When Zn_i at the 90° Sb-core Shockley partial in gallium antimonide GaSb (F-43m, no. 216) (Burgers vector 1/6⟨112⟩, line along ⟨110⟩, glide plane (111), core structure: glide set, with the double-period reconstruction, one defect per 17.3 Å of line) is calculated with DFT (r2SCAN), the nearest-neighbour distance of Zn in the bulk, charge state 0 is 2.57 Å, the Löwdin charge of Zn in the bulk, charge state 0 is 1.18 e and the relaxation volume in the bulk, charge state 0 is 15.6 Å^3.